1. H-decorated P_Si near the interface of SiO2 on Si(001), interface model 3, d_int = 3.4 Å (in Si, from interface #1): HSE06 hybrid DFT (remark: one site in one model; not checked against measurements) energy released on trapping interstitial hydrogen from 8.3 Å inside the silicon (positive if bound, Fermi energy at the silicon valence band top) 0.26 eV, E_b (relative to H_i at 8.3 Å depth in Si, E_F = E_V + E_g/2 of Si, positive if bound) 0.86 eV, hydrogen binding energy relative to its interstitial position 8.3 Å into the silicon (Fermi energy at the conduction-band minimum of Si, positive if favourable) 1.20 eV